(110) AlFe2Mo surface [Fm-3m], 4.1 Å thin film
functional: GGA-PBEsol
remark: not the ground state
surface energy: 2.55 J/m²

AgRuSc4 [P4/mmm], V(Sc)^0 (next to 4 Ag and 9 Sc), 24-atom host supercell
functional: r²SCAN
mean outward shift of the defect site's first shell of neighbours: -0.050 Å
largest shift of a host atom: 0.293 Å

Co3GeU2 [P63/mmc]
functional: GGA-PBEsol
density of states within about 0.4 eV of the Fermi level: 1.668 states/eV per atom
spin polarisation near the Fermi level: 6.02 %
largest spin moment on one atom: 0.219 μB

Mg3HfCo8 [P3m1], neutral Mg vacancy (next to 12 Co and 4 Mg), 36-atom cell
functional: GGA-PBEsol
remark: doubtful
net spin moment of the cell: 27.04 μB

CF2Sc2 [P-3m1], Si(C), 8.33% Si doping
functional: HSE06+D3
lattice constant a: 3.319 Å
lattice constant c: 6.669 Å
mean distance from the doped site to its 6 nearest neighbours: 2.479 Å
change in volume per atom: 0.875 %

MnNi2Zn [P4/mmm]
functional: r2SCAN+rVV10
density of states within about 0.4 eV of the Fermi level: 0.317 states/eV per atom
spin polarisation near the Fermi level: -5.72 %
largest spin moment on one atom: 3.771 μB

PdV5 [C2/m], Nb(V) (site 2 of 3), 1-in-20 replacement
functional: r²SCAN
density of states within about 0.4 eV of the Fermi level: 0.997 states/eV per atom

ZrTiNb2N4 [P3m1], O substituting for N (next to 3 Nb and 3 Ti), 1 in 16
functional: GGA-PBEsol
density of states within about 0.4 eV of the Fermi level: 0.309 states/eV per atom

Ca2MgPt2, (100) film, ~9 Å thick, outermost Ca replaced by Cd
functional: HISS
remark: doubtful
density of states within about 0.2 eV of the Fermi level: 0.284 states/eV per atom

LiNi2Si [Fm-3m]
functional: optB86b-vdW
density of states within about 0.2 eV of the Fermi level: 0.568 states/eV per atom
mean Fermi velocity: 5.218 10⁵ m/s

(010) wolframite-type InNbO4 surface, 11.6 Å thin film
functional: SCAN+rVV10
remark: doubtful: it includes the strain energy of another functional's geometry
surface energy: 1.06 J/m²

HfWO4 [P4/nmm], (100) surface, 3.5 Å film
functional: r²SCAN
remark: doubtful: the cells may differ in a second way, such as a distortion that only some of them made, so their differences needn't come from the stated change
surface energy: 1.09 J/m²

(001) AlSn4 surface [Ccce], 6.6 Å thin film
functional: GGA-PBEsol
density of states within about 0.2 eV of the Fermi level: 0.571 states/eV per atom

Cr2MoWZr2 [C2/m]
functional: TM
volume: 16.5 Å³ per atom

NSc2Sn [P63/mmc], N(i)^0, 32-atom host supercell
functional: v2-sregTM
density of states within about 0.4 eV of the Fermi level: 0.346 states/eV per atom

BaNPt [P42/mmc], O(i)^0, 24-atom supercell, referenced to the pure elements
functional: GGA-PBEsol
remark: doubtful
formation energy: -1.59 eV

(101) B11 AgTi surface, 8.1 Å thin film
functional: r2SCAN+SOC
remark: doubtful
density of states within about 0.2 eV of the Fermi level: 0.833 states/eV per atom

AlIr2Zn [P4/mmm]
functional: OFR2
volume: 13.4 Å³ per atom

(110) Mo3V5 surface [P4/mmm], 6.4 Å thin film
functional: r²SCAN
mean distance to the nearest neighbour: 2.567 Å
distance between the film's outermost nuclei: 4.335 Å
shortest distance between two atoms: 2.531 Å

Bi4CdGa4S [Cm], Li(i)^0, 30-atom supercell, referenced to the pure elements
functional: HSE
remark: doubtful: it includes the strain energy of another functional's geometry
formation energy: -0.54 eV

(100) BCoLaN surface [P4/nmm], 12.9 Å thin film
functional: HSEsol+SOC
density of states within about 0.2 eV of the Fermi level: 0.188 states/eV per atom

AgSrTe3V [P21/m], Vac(V)^0, 24-atom supercell, referenced to the pure elements
functional: r²SCAN
formation energy: 2.36 eV

La2Y2Sn2O [I4/mmm]
functional: GGA-PBEsol
density of states within about 0.4 eV of the Fermi level: 0.796 states/eV per atom

L12 Rh3Ta [Pm-3m], Mo(Ta), 1-in-8 replacement
functional: HSE
density of states within about 0.4 eV of the Fermi level: 0.397 states/eV per atom